Computed values

[a mean-field microkinetic model on r2SCAN+rVV10//rev-vdW-DF2 (worse than guessing on published processes)] thermal Ru ALD on Ru(0001) using (ethylbenzene)(1,3-butadiene)Ru(0) and O2, doses: 10 Pa for 2 s then 100 Pa for 10 s, with 5 s purges, PhEt: ethylbenzene (remark: this model missed its lab check; the precursor already loosens a ligand as it lands; the model has no sink for the precursor's carbon, so any that stays limits growth; no growth of Ru, with solid RuO2 favoured; that may be false, as this functional puts deposition too far uphill): net per-cycle Ru growth at 100 °C = 0.00 atoms/nm²
[a mean-field microkinetic model on rev-vdW-DF2 (worse than guessing on published processes)] thermal ALD of RuSi on Ru/Si-terminated CsCl-type RuSi(110) from Ru(Me-amd)2(CO)2, then SiHCl3, then H2, doses: 10 Pa for 2 s then 100 Pa for 10 s then 100 Pa for 10 s, with 5 s purges, Me-amd: N,N'-dimethylacetamidinate (remark: this model missed its lab check; growth from the precursor alone may be false; the model has no sink for the precursor's carbon, so any that stays limits growth; some by-products' volatility is assumed; saturation is unsure, as dense layers rebuild the surface; no growth of RuSi, with solid Si3N4 favoured; that may be false, as this functional puts deposition too far uphill; not yet steady): net per-cycle Ru growth at 100 °C = 0.015 atoms/nm², net per-cycle Si growth at 100 °C = 0.022 atoms/nm²